Formula & System & Theory & Ionization potential [eV] \\
\hline
Bi$_2$Te$_3$ & 2D sheet & rSCAN & 5.72 \\